First-principles data

| Formula | Functional | Remark | Reaction energy (each species adsorbed separately) [eV] |
|---|---|---|---|
| the reaction CFO* → CO* + F* on Ru(0001) | optB88-vdW//rev-vdW-DF2 | not checked against measurements | -1.11 |